Simulation summary

Task: estimate the SevenNet-0 (machine-learned potential) result for trigonal BaPbBO3Br in P3, trigonal (remark: doubtful: the cell and its end members may not have kept one structure).
Answer: energy of mixing from Pb2BO3Br and Ba2BO3Br in the P321 structure -39.25 meV/atom